{"compound": "tetragonal TlInSeBr6", "space_group": "#82", "method": "r²SCAN", "formation energy [eV per atom]": -0.62}